AlO3Ti (R3c, rhombohedral) by DFT (LDA) → formation energy -3.27 eV/atom
Cr6AlSi (Pm-3) by SevenNet-l3i5 (machine-learned potential) → formation energy -0.30 eV/atom
Sb4S3Se3 (Pm) by PET-OMAD-S+D3(BJ) (machine-learned potential) → formation energy -0.33 eV/atom
BiKO6Ti2 (I-42m, tetragonal) by DFT (r2SCAN) (remark: doubtful: it includes the strain energy of another functional's geometry) → formation energy -2.64 eV/atom
ScIn3N4 (Cm) by DFT-PBE → formation energy -0.49 eV/atom
TlNaI2 (P4/mmm) by DFT-PBEsol → formation energy -1.00 eV/atom
GeSbSn2 (Cm, monoclinic) by MS2 (remark: doubtful: it includes the strain energy of another functional's geometry) → formation energy 0.05 eV/atom
Na2NbO6Sb (R-3, rhombohedral) by AM05 (remark: doubtful: it includes the strain energy of another functional's geometry) → formation energy -1.96 eV/atom